Simulation summary

Within HSE06@PBE, orthorhombic boron phosphate (I222, No. 23) is found to have a theoretical direct band gap of 8.280 eV.